Compound, System, Theory, Remark, Result
an O vacancy in amorphous Ga-Zn oxide (Ga:Zn = 2:1), "168-atom sample no. 5, Fermi level at the conduction band minimum, against ½O2", HISS, a learned potential made the glass; not checked against measurements; a lower path may be missing, ΔEf(min) + ΔEm(long-range) for charge state +2 6.05 eV
reaction Si2H6* → 2 SiH3* on Si-terminated tetragonal MoSi2(112) precovered with 16.9 Si per nm², 1.24 nm² surface supercell, harmonic transition-state theory on rev-vdW-DF2, this method missed its lab check on clean surfaces' barriers; the layer has a lower arrangement that the search missed; the surface itself rearranges; counts from the reactant's rearranged layer, log10 of the reaction probability per gas-surface collision at 300 °C -6.7